When cubic hafnium(IV) telluride (HfTe$_{2}$) (Fd$\bar{3}$m, cubic) is calculated with optB86b-vdW, the density is 7.87 g/cm³, the energy above competing phases is 27 meV/atom and the states at Fermi level is 0.13 per eV per atom.
When AlPaBr6Cl2 (P1) is calculated with r2SCAN, the density is 3.77 g/cm³ and the cohesive energy is 3.65 eV/atom.
When Ta3NbHg (P4/nmm) (no spin) is calculated with r2SCAN, the density is 14.87 g/cm³, the cohesive energy is 6.08 eV/atom and the states at Fermi level is 0.757 per eV per atom.
When orthorhombic HgCd$_{3}$O$_{4}$ (Pmn2$_{1}$, orthorhombic) is calculated with r2SCAN, the density is 7.53 g/cm³, the energy above competing phases is 113 meV/atom and the cohesive energy is 2.82 eV/atom.